Computed values

[phonons at Γ and the response to a field (r2SCAN+rVV10)] ZnSiAs2 in P-4m2: ε_static as supplied to AMSET = 13.1, effective polar optical phonon energy = 37 meV
[phonons at Γ and the response to a field (r2SCAN+rVV10)] 1T-HfSe2 in P-3m1, temperature: 600, bands: hse06, carriers: holes, doping: 19: ε_static as supplied to AMSET = 31.3, effective polar optical phonon energy = 26 meV